First-principles data

| formula | space group | theory | remark | result |
|---|---|---|---|---|
| PbAu2F8 | I422 | HSE | - | calculated min. direct gap 4.20 eV; calculated E_gap with SO coupling 3.59 eV; calculated smallest same-k valence-to-conduction gap with SOC 4.04 eV |
| tetragonal ScPSe | P4/nmm, no. 129 | r²SCAN | - | wavelength of the dip in R(λ) 560 nm; R at the reflectance dip 38 % |
| Ag2Al | Cm | r²SCAN | - | elastic constant C11 170 GPa; elastic constant C12 77.8 GPa; elastic constant C13 85.6 GPa; elastic constant C22 156 GPa; elastic constant C23 82.8 GPa; elastic constant C33 148 GPa |
| orthorhombic SrNiGe | Pnma, no. 62 | r²SCAN | - | elastic constant C11 73.9 GPa; elastic constant C12 15.6 GPa; elastic constant C13 35.0 GPa; elastic constant C22 173 GPa; elastic constant C23 25.8 GPa; elastic constant C33 85.5 GPa |
| TiBr2F | Immm | r2SCAN+U+rVV10 shifted to the HSE06 gap | - | n∞ 1.96; ε_inf 3.85; n at 589 nm 2.04; long-wavelength birefringence 0.326; birefringence at 589 nm 0.383; lowest photon energy with direct absorption coefficient α_dir ≥ 1 μm⁻¹ 3.48 eV |
| Y6IrS5 | C2/m | r²SCAN | - | ε2 at 3 eV excluding the intraband (Drude) term 5.3; ε2 at 5 eV excluding the intraband (Drude) term 6.5 |
| monoclinic CuNpCl5 | C2/c, no. 15 | r2SCAN+rVV10 | - | local magnetic moment on Cu -0.11 μB; local magnetic moment on Np 2.95 μB |
| tetragonal RbK2Mg2Cl7 | I4/mmm, no. 139 | r2SCAN+rVV10 | - | calculated min. direct gap 5.90 eV |
| PuH2Br | R-3m | r2SCAN+rVV10 | - | largest local spin moment inside an integration sphere 4.24 μB |
| orthorhombic LiScNpS4 | Imma, no. 74 | r²SCAN | - | hole effective mass along the b axis 2.1 mₑ; hole effective mass along the c axis 8.2 mₑ; a-axis hole effective mass 15 mₑ |
| tetragonal Ca2MnAu4Ga3 | P-4m2, no. 115 | r²SCAN | - | density of electronic states at εF 0.42 per eV per atom |
| orthorhombic CaZn2Al | Cmcm, no. 63 | r²SCAN | metallic, and in good metals electrons carry most of the heat | Pugh ratio (K/G) 1.51; speed of longitudinal sound waves 5.18 km/s; transverse speed of sound 3.07 km/s; average sound speed v_avg 3.40 km/s; T_Debye 377 K; minimum phonon thermal conductivity 0.87 W/(m·K) |